Computed values

| compound | symmetry | functional | density of states within about 0.2 eV of the Fermi level [states/eV per atom] |
|---|---|---|---|
| Be | P63/mmc | PBE | 0.057 |